First-principles data

In₂Sr₅P₆ (space group Pbam, #55), (110)-oriented surface, terminated by half a plane of Sr over P, from the bulk band edges / HSE / EA: 1.9 eV
K₂Nd(NO₃)₅·2H₂O (space group Fdd2, #43), (110)-oriented surface, terminated by O (out of O₃H) over O, NO (out of NO₂), half a plane of N, O (out of NO₂), OH, O₂H, K, NO₂, O₂H (out of O₃H) and O₂H, from the bulk band edges / HSE (remark: 4f levels left out) / EA: 3.1 eV